Calculated properties

B2 PrZn; r²SCAN; incompressibility 55 GPa
Al2CMn2Y in P4/mmm; r²SCAN; principal component of the electric field gradient at the yttrium site 0.30 ×10²¹ V/m²; asymmetry parameter η of the Y EFG tensor 0.00; principal component of the electric field gradient at the manganese site -6.58 ×10²¹ V/m²; asymmetry parameter η of the Mn EFG tensor 0.37; abs(CQ) for Mn 52.5 MHz; highest ν_NQR(Mn) 15.4 MHz
F8SnSr2 in Cm; r²SCAN; formation enthalpy -3.54 eV atom⁻¹
AcNi2PaSi2 in P-3m1; r²SCAN; principal component of the electric field gradient at the silicon site 0.84 ×10²¹ V/m²; asymmetry parameter η of the Si EFG tensor 0.00
CsIrOsP2 in I-4m2, 193Ir nuclear gamma resonance (NGR) spectrum; r²SCAN; δIS (Ir, rel. to Ir metal) -0.28 mm/s
Pd3Sr2 in Cmce; r²SCAN; 400–700 nm absorption cross section per volume of a sphere in water in the small-particle limit 18 μm²/μm³; 700–1350 nm absorption cross section per volume of a sphere in water in the small-particle limit 5.7 μm²/μm³
Ag3Rh2NpS6 in C2/m; r²SCAN; hole effective mass at 5° from the a* axis 0.95 m0; effective hole mass parallel to b 0.97 m0; hole band mass in a direction inclined at 5° to [001] 2.3 m0
GeMgNi2 in P63/mmc; r²SCAN; Ni–Ge nearest-neighbor distance 2.37 Å; Mg–Ni nearest-neighbor distance 2.61 Å
RhSr2Zn in Amm2; r²SCAN; V/N 28.3 Å^3/atom
RbK2TeF in P4/mmm; r2SCAN+rVV10; 4p orbital population per Rb atom (occupied states) 6.0; mean energy of the filled rubidium 4p states measured from the valence band edge -10.79 eV; 3p orbital population per K atom (occupied states) 6.0; mean energy of the filled potassium 3p states measured from the valence band edge -13.85 eV; 5s orbital population per Te atom (occupied states) 1.8; mean energy of the filled tellurium 5s states measured from the valence band edge -8.93 eV
C2H8Cl2N4NiS2 in Cc; r2SCAN+rVV10; elastic stiffness C11 39.9 GPa; elastic stiffness C12 15.7 GPa; elastic stiffness C13 14.0 GPa; elastic stiffness C22 15.9 GPa; elastic stiffness C23 10.0 GPa; elastic stiffness C33 32.5 GPa
C12H14Cl4CuF2N2 in P21/c; r2SCAN+rVV10; average atomic basin volume of nitrogen from Bader analysis 12.7 Å³; average atomic basin volume of hydrogen from Bader analysis 4.6 Å³; average atomic basin volume of copper from Bader analysis 10.7 Å³; average atomic basin volume of carbon from Bader analysis 10.8 Å³; average atomic basin volume of chlorine from Bader analysis 28.1 Å³; average atomic basin volume of fluorine from Bader analysis 15.9 Å³
Nd2Re3Si5 in P4/mnc; r²SCAN (remark: 4f levels left out); calculated band-gap energy 0.00 eV
P4ScYZr2 in P2/m; r²SCAN (remark: metallic, and in good metals electrons carry most of the heat); bulk/shear modulus ratio 1.55; longitudinal sound velocity 6.84 km/s; shear sound velocity 4.03 km/s; average elastic wave velocity vm 4.46 km/s; θ_Debye 493 K; minimum lattice contribution to the thermal conductivity 1.1 W/m-K
C2H14CuF8N2O4V2 in P-1; r2SCAN+U+rVV10; G-modulus 15.8 GPa; Young's modulus 42.0 GPa; Poisson's ratio (μ) 0.33; density ρ 2.58 g/cm^3; bulk modulus −V(∂P/∂V) 37.1 GPa; universal elastic anisotropy (AU) 1.9
CrLa2ScSe6 in P21/c; HSE; calculated band-gap energy 1.21 eV
Ba3EuO9Pa2 in C2; r²SCAN; mean atoms-in-molecules (AIM) charge on Ba 1.57 e; mean atoms-in-molecules (AIM) charge on Eu 1.68 e; mean atoms-in-molecules (AIM) charge on Pa 2.86 e; mean atoms-in-molecules (AIM) charge on O -1.35 e
B2CoNb2Ru5 in P4/mbm; r²SCAN; formation enthalpy -0.40 eV atom⁻¹
Zr2NiZn16 in R3m; r²SCAN; λ_dip (reflectance) 530 nm; minimum reflectance of the dip 49 %
AuSnV6 in Amm2; r²SCAN; principal component of the electric field gradient at the tin site 1.89 ×10²¹ V/m²; asymmetry parameter η of the Sn EFG tensor 0.61
CuRhSc2 in Pmma; r²SCAN; interband ε2 at 0.5 eV 63; interband ε2 at 0.75 eV 36; interband ε2 at 1 eV 31; interband ε2 at 1.25 eV 26; interband ε2 at 1.5 eV 17; interband ε2 at 2 eV 8.6
As5La6 in C2/m; r2SCAN+rVV10; formation enthalpy -1.65 eV atom⁻¹
P4Pd2Sr3Zn2 in P-3m1; r²SCAN; 4d orbital population per Pd atom (occupied states) 9.4; occupied Pd 4d band center relative to the Fermi level -3.08 eV; 3d orbital population per Zn atom (occupied states) 10; occupied Zn 3d band center relative to the Fermi level -7.04 eV; 3p orbital population per P atom (occupied states) 4.5; occupied P 3p band center relative to the Fermi level -2.56 eV
CrO5P2RbS2 in C2; r²SCAN; effective hole mass parallel to b 2.3 m0; hole effective mass at 5° from the a* axis 5.5 m0; hole band mass in a direction inclined at 5° to [001] 32 m0